Compound  Symmetry  Theory  Bulk elastic modulus [GPa]
Ni<sub>3</sub>SnSb (nickel tin antimonide)  P-6m2, #187  DFT-r2SCAN  145
ScTiN (scandium titanium nitride)  Cmmm, #65  DFT-r2SCAN  168
Ir<sub>8</sub>Zn<sub>4</sub>GaSi<sub>3</sub> (iridium zinc gallium silicide)  P4/mmm, #123  DFT-r2SCAN  248
GaZr<sub>2</sub>SbSe<sub>2</sub>  P-4m2, #115  DFT-r2SCAN  107
Ce<sub>15</sub>BiO<sub>32</sub> (cerium bismuth oxide)  Im-3m, #229  DFT-r2SCAN  188
Sr<sub>2</sub>ThAs<sub>2</sub>Se  P-3m1, #164  DFT-r2SCAN  57
Zn<sub>5</sub>Sn<sub>3</sub>P<sub>6</sub>Te<sub>2</sub>  I-43m, #217  DFT-r2SCAN  67
Y<sub>2</sub>OsRh intermetallic  Fm-3m, #225  DFT-r2SCAN  128